With RPBE ΔSCF on r2SCAN+rVV10 geometries, we obtain for a surface Ru atom (bonded to 6 Al and 4 Ru, and to O of the adsorbate; level with the adsorbate-free surface's top heavy atom) beside reacted SiMe3(OMe) (split into C3H9OSi (on Al and Ru) and CH3 (on Al and Ru)) on clean RuAl(110) surface (surface concentration Γ = 1.00 nm⁻²) (remark: its lab check passed, but had no case like this; other products may be lower) an E_B(Ru 3d5/2) − E_B(substrate Ru 3d5/2) of -0.06 eV.